r²SCAN+rVV10 run on tetragonal MoO2(100) on top of hexagonal GaN(10-10) finished: shortest nearest-neighbour distance across the interface = 1.91 Å, interface dipole potential step ΔV = 1.08 eV
r²SCAN+rVV10 run on rhombohedral CaCN2(01-12) on top of monoclinic BiVO4(010) finished: work of separation = 0.776 J/m2, shortest nearest-neighbour distance across the interface = 2.36 Å, interface dipole potential step ΔV = -0.884 eV
r²SCAN+rVV10 run on hexagonal CdSe(10-10) on top of monoclinic LaVO4(001), fit 2 finished: work of separation = 0.452 J/m2, shortest nearest-neighbour distance across the interface = 2.37 Å, interface dipole potential step ΔV = 0.599 eV
r²SCAN+rVV10 run on cubic PbSe(100) on top of rock-salt NiO(100) finished: work of separation = 0.939 J/m2, shortest nearest-neighbour distance across the interface = 2.76 Å, interface dipole potential step ΔV = -0.550 eV